Crystal	Symmetry	Case	Theory	Result
Mg<sub>2</sub>SnZnO<sub>4</sub>	Pmm2, orthorhombic	-	HSE06+D3(BJ)	theoretical largest eigenvalue gap in the neighborhood of the Fermi level 1.792 eV; theoretical highest occupied to lowest unoccupied eigenvalue gap 1.792 eV
TiSbTe	Immm, orthorhombic	-	HISS	theoretical band-gap energy 0.0 eV
MnCo<sub>4</sub>In	F-43m, cubic	Co<sub>Mn</sub>[0] defect, 24-atom cell	PBEsol+DMFT	largest long-lived d-shell local moment in the paramagnetic state 3.720 Bohr magnetons; maximum short-time (τ = 0) d-shell moment 3.845 Bohr magnetons
Tl2SeSO4F2	Pm	-	r²SCAN	cell volume per atom 19 Å³/atom